With DFT-r2SCAN, we obtain for parsonsite (Pb₂UO₂(PO₄)₂) an elastic tensor component C11 of 135 GPa, an elastic tensor component C12 of 14.2 GPa, an elastic tensor component C13 of 29.8 GPa, an elastic tensor component C22 of 81.3 GPa, an elastic tensor component C23 of 19.2 GPa and an elastic tensor component C33 of 75.2 GPa.

Calculations on TlCu₂S₂ [#139] with DFT-r2SCAN yield an elastic tensor component C11 of 92.6 GPa, an elastic tensor component C12 of 29.6 GPa, an elastic tensor component C13 of 30.1 GPa, an elastic tensor component C33 of 65.9 GPa, an elastic tensor component C44 of 14.2 GPa and an elastic tensor component C66 of 19.2 GPa.

With DFT-r2SCAN, we obtain for La4RuZn2 [C2/m] an elastic tensor component C44 of 21.0 GPa, an elastic tensor component C55 of 8.9 GPa, an elastic tensor component C66 of 8.1 GPa, an elastic tensor component C15 of -0.5 GPa, an elastic tensor component C25 of -3.9 GPa and an elastic tensor component C35 of -7.5 GPa.

Calculations on Mg₃WO₆ [#14] with DFT-r2SCAN yield an elastic tensor component C46 of -1.7 GPa.

Calculations on Ba₂BiCu₂S₅ [#12] with DFT-r2SCAN yield an elastic tensor component C46 of 0.7 GPa.

Calculations on La₅B₂N₆ [#12] with DFT-r2SCAN yield an elastic tensor component C44 of 62.5 GPa, an elastic tensor component C55 of 86.6 GPa, an elastic tensor component C66 of 61.8 GPa, an elastic tensor component C15 of -4.3 GPa, an elastic tensor component C25 of -1.5 GPa and an elastic tensor component C35 of 13.8 GPa.

Calculations on K₆PaO₆ [#148] with DFT-r2SCAN yield an elastic tensor component C11 of 64.2 GPa, an elastic tensor component C12 of 23.0 GPa, an elastic tensor component C13 of 20.7 GPa, an elastic tensor component C33 of 21.5 GPa, an elastic tensor component C44 of 26.3 GPa and an elastic tensor component C14 of 5.1 GPa.

With DFT-r2SCAN, we obtain for SnSbF₅ [#9] an elastic tensor component C44 of 14.1 GPa, an elastic tensor component C55 of 14.3 GPa, an elastic tensor component C66 of 5.4 GPa, an elastic tensor component C15 of 16.0 GPa, an elastic tensor component C25 of -1.5 GPa and an elastic tensor component C35 of 8.0 GPa.

With DFT-r2SCAN, we obtain for Ag₃Ti₃S₈ [#166] (remark: elastically unstable) an elastic tensor component C11 of 116 GPa, an elastic tensor component C12 of 54.6 GPa, an elastic tensor component C13 of 59.5 GPa, an elastic tensor component C33 of 121 GPa, an elastic tensor component C44 of -1.6 GPa and an elastic tensor component C14 of 7.0 GPa.

Calculations on SrMgAg₂Al [#119] with DFT-r2SCAN yield an elastic tensor component C11 of 60.8 GPa, an elastic tensor component C12 of 47.3 GPa, an elastic tensor component C13 of 46.8 GPa, an elastic tensor component C33 of 73.2 GPa, an elastic tensor component C44 of 23.9 GPa and an elastic tensor component C66 of 16.0 GPa.

Calculations on Au₂GaTe₃ [#9] with r²SCAN+rVV10 yield an elastic tensor component C46 of -5.0 GPa.

With r²SCAN+rVV10, we obtain for Ba₃AlBi₃ [#64] an elastic tensor component C11 of 61.8 GPa, an elastic tensor component C12 of 16.5 GPa, an elastic tensor component C13 of 12.4 GPa, an elastic tensor component C22 of 60.9 GPa, an elastic tensor component C23 of 16.6 GPa and an elastic tensor component C33 of 67.6 GPa.